Calculated properties

ωB97M-V//ωB97X-D3(BJ) gives the homogeneous gas-phase protolytic reaction between RuO(NH2)2F2 and NH3 producing RuO(NH2)3F and HF (remark: this method missed its lab check on transition metals' reaction enthalpies) an enthalpy of reaction at 298 K of 8.1 kJ/mol, a Gibbs free energy of reaction at 100 °C and 1 bar of 10.5 kJ/mol, a Gibbs free energy of reaction at 200 °C and 1 bar of 10.9 kJ/mol, a Gibbs free energy of reaction at 300 °C and 1 bar of 11.1 kJ/mol and a Gibbs free energy of reaction at 400 °C and 1 bar of 11.1 kJ/mol.